Computed values

We ran r²SCAN+rVV10//rev-vdW-DF2 on Ru(acac)3* → Ru(acac)2* + acac* on Al-precovered Ru(0001) (13.2 Al/nm²) (1.59 nm² cell, acac: acetylacetonate) (remark: the same calculation in rev-vdW-DF2 missed its lab check on clean surfaces' barriers; the surface itself rearranges; the search may have missed a lower arrangement of the layer; DFT didn't follow the whole path; the clean surface's value is doubtful) and found that its energy of the transition state less that on the clean surface, both relative to the gas is 0.94 eV.
We ran optB88-vdW//rev-vdW-DF2 on the elementary step SiHCl3* → SiHCl2* + Cl* on the Cl-precovered (8.9 per nm²) Si-terminated Mo3Si(110) surface (cell cross-section 1.35 nm^2) (remark: the same calculation in rev-vdW-DF2 missed its lab check on clean surfaces' barriers; the saddle has no imaginary mode on a rigid slab; the surface itself rearranges; the layer rearranges into a higher form than its reference, and a lower one may exist; DFT didn't follow the whole path; the saddle is mainly another motion than the bond's breaking; it binds differently on the clean surface; the clean surface's value is doubtful) and found that its energy of the transition state less that on the clean surface, both relative to the gas is 3.57 eV.
We ran optB88-vdW//rev-vdW-DF2 on the reaction Ir(cod)(Cp)* → Ir(cyclo[CCHCHCHCH])(cod)* + H* on Ir(211) precovered with 7.7 O per nm² (1.82 nm² cell, cod: 1,5-cyclooctadiene) (remark: the same calculation in rev-vdW-DF2 missed its lab check on clean surfaces' barriers; the barrier may be too low, as DFT didn't follow the whole path; the clean surface was searched harder than the layer; it binds differently on the clean surface; the clean surface's value is doubtful) and found that its energy of the transition state less that on the clean surface, both relative to the gas is 1.11 eV.
When the elementary step Rh(CH2CHCH2)(CO)2* → Rh(CH2CHCH2)(CO)* + CO* on Rh(211) in the presence of 7.5 preadsorbed CO per nm² (cell cross-section 1.07 nm^2) is calculated with rev-vdW-DF2 (remark: this method missed its lab check on clean surfaces' barriers; it binds differently on the clean surface), the energy of the transition state less that on the clean surface, both relative to the gas is 2.01 eV.
When the reaction CH3CH(CH3)OH* → CH3CH(CH3)O* + H* on Mo(110) precovered with 4.5 N(CH3)2 per nm² (1.12 nm² cell) is calculated with r²SCAN+rVV10//rev-vdW-DF2 (remark: the same calculation in rev-vdW-DF2 missed its lab check on clean surfaces' barriers; the layer rearranges into a higher form than its reference, and a lower one may exist; it binds differently on the clean surface), the energy of the transition state less that on the clean surface, both relative to the gas is 0.85 eV.
When the reaction SiH2I2* → SiHI2* + H* on Si-terminated IrSi(011) (axes b < a < c) precovered with 2.5 CH2CHCH2 per nm² (cell cross-section 1.57 nm^2) is calculated with rev-vdW-DF2 (remark: this method missed its lab check on clean surfaces' barriers; it binds differently on the clean surface), the energy of the transition state less that on the clean surface, both relative to the gas is 0.55 eV.
We ran RPBE//rev-vdW-DF2 on WOCl4* + Si* → WOCl3* + SiCl* on tetragonal WSi2(112) (Si termination, precovered with 14.5 Si per nm²) (cell cross-section 1.24 nm^2) (remark: the surface itself rearranges; the search may have missed a lower arrangement of the layer; the clean surface was searched harder than the layer; only an estimate, as no saddle converged) and found that its energy of the transition state less that on the clean surface, both relative to the gas is 0.74 eV.
We ran optB88-vdW//rev-vdW-DF2 on the reaction Ru(Me-amd)2(CO)2* → Ru(CH3NC(CH3)NCH2)(Me-amd)(CO)2* + H* on Al-terminated RuAl(100) precovered with 22.3 Ru per nm² (1.61 nm² cell, Me-amd: N,N'-dimethylacetamidinate) (remark: the same calculation in rev-vdW-DF2 missed its lab check on clean surfaces' barriers; the search may have missed a lower arrangement of the layer; it binds differently on the clean surface) and found that its energy of the transition state less that on the clean surface, both relative to the gas is -5.28 eV.
When the reaction Cu(dmap)2* → Cu(CH3N(CH3)CH2C(CH3)O)(dmap)* + H* on Al-terminated θ-CuAl2(001) precovered with 16.4 H per nm² (1.83 nm² cell, dmap: 1-dimethylamino-2-propoxide) is calculated with rev-vdW-DF2 (remark: this method missed its lab check on clean surfaces' barriers; the saddle has no imaginary mode on a rigid slab; the surface itself rearranges; the layer rearranges into a higher form than its reference, and a lower one may exist; may include a further rebuilding of the surface; the clean surface was searched harder than the layer), the energy of the transition state less that on the clean surface, both relative to the gas is 1.70 eV.
We ran RPBE//rev-vdW-DF2 on the decomposition of Co(CO)4* to Co(CO)3* + CO* on CO-covered Co/Si-terminated CoSi(100) at 3.4 CO/nm² (cell cross-section 1.17 nm^2) (remark: only an estimate, as no saddle converged; the clean surface's value is doubtful; the top lies below the separated reactants or products) and found that its energy of the transition state less that on the clean surface, both relative to the gas is 0.47 eV.
We ran r²SCAN+rVV10//rev-vdW-DF2 on the reaction SiH3Cl* → SiH3* + Cl* on Ru/Si-terminated CsCl-type RuSi(110) precovered with 16.5 Ru per nm² (0.97 nm² cell) (remark: the same calculation in rev-vdW-DF2 missed its lab check on clean surfaces' barriers; the surface itself rearranges; may include the slab's own magnetism; the program warned about an electronic state; only an estimate, as no saddle converged; a reactant or product has no intact minimum; it binds differently on the clean surface) and found that its energy of the transition state less that on the clean surface, both relative to the gas is 0.76 eV.
When AlH(CH3)2* dissociation to Al(CH3)2* and H* on the Al/Sc-terminated Al3Sc(111) surface with 10.3 preadsorbed Sc atoms per nm² (cell cross-section 1.16 nm^2) is calculated with RPBE//rev-vdW-DF2 (remark: the clean surface was searched harder than the layer; the clean surface's value is doubtful), the energy of the transition state less that on the clean surface, both relative to the gas is -0.74 eV.
We ran RPBE//rev-vdW-DF2 on the reaction CoCp(CO)2* → CoCp(CO)* + CO* on Si-terminated CoSi2(111) precovered with 3.4 (Cp) per nm² (cell cross-section 1.49 nm^2) (remark: the barrier may be far too high, as the path may not begin at the reactant's lowest pose; the layer rearranges into a higher form than its reference, and a lower one may exist; the search may have missed a lower arrangement of the layer; it binds differently on the clean surface) and found that its energy of the transition state less that on the clean surface, both relative to the gas is 1.91 eV.
We ran r²SCAN+rVV10//rev-vdW-DF2 on the reaction Ni(CH2CHCH2)(Cp)* → Ni(CH2CHCH)(Cp)* + H* on Al/Ni-terminated NiAl(110) precovered with 22.4 Ni per nm² (0.94 nm² cell) (remark: the same calculation in rev-vdW-DF2 missed its lab check on clean surfaces' barriers; the surface itself rearranges; may include the slab's own magnetism; the layer rearranges into a higher form than its reference, and a lower one may exist; the clean surface was searched harder than the layer; only an estimate, as no saddle converged; it binds differently on the clean surface) and found that its energy of the transition state less that on the clean surface, both relative to the gas is -3.11 eV.
When the elementary step AlCl3* → AlCl2* + Cl* on the Al termination of Al3Ta(110) at 7.2 nm⁻² Br precoverage (cell cross-section 1.4 nm^2) is calculated with RPBE//rev-vdW-DF2 (remark: the layer has a lower arrangement that the search missed; the surface itself rearranges; may include a further rebuilding of the surface; it binds differently on the clean surface), the energy of the transition state less that on the clean surface, both relative to the gas is 1.88 eV.
We ran r²SCAN+rVV10//rev-vdW-DF2 on the elementary step AlCl3* → AlCl2* + Cl* over Al/Rh-terminated RhAl(110) with 15.8 Al adatoms per nm² (cell cross-section 1.01 nm^2) (remark: the same calculation in rev-vdW-DF2 missed its lab check on clean surfaces' barriers; the surface itself rearranges; the clean surface's value is doubtful) and found that its energy of the transition state less that on the clean surface, both relative to the gas is 0.60 eV.
When the surface reaction SiH3Cl(a) → SiH2Cl(a) + H(a) on the Si termination of NbSi2(10-12) in the presence of 13.7 preadsorbed Si atoms per nm² (cell cross-section 1.53 nm^2) is calculated with r²SCAN+rVV10//rev-vdW-DF2 (remark: the same calculation in rev-vdW-DF2 missed its lab check on clean surfaces' barriers; the layer has a lower arrangement that the search missed; it binds differently on the clean surface), the energy of the transition state less that on the clean surface, both relative to the gas is 1.11 eV.
When the reaction Ti(CH3CH(CH3)O)4* → Ti(CH3CH(CH3)O)3* + CH3CH(CH3)O* on Si-terminated C54-TiSi2(111) precovered with 7.7 CH3 per nm² (cell cross-section 1.82 nm^2) is calculated with RPBE//rev-vdW-DF2 (remark: the surface itself rearranges; the layer rearranges into a higher form than its reference, and a lower one may exist; a lower path, on which other bonds change too, may exist; it binds differently on the clean surface), the energy of the transition state less that on the clean surface, both relative to the gas is 3.97 eV.
When the reaction Al(C2H5)* → Al* + C2H5* on Al-terminated Al3Ti(110) precovered with 10.7 C per nm² (1.4 nm² cell) is calculated with RPBE//rev-vdW-DF2 (remark: the layer has a lower arrangement that the search missed; the surface itself rearranges; may include a further rebuilding of the surface), the energy of the transition state less that on the clean surface, both relative to the gas is -1.57 eV.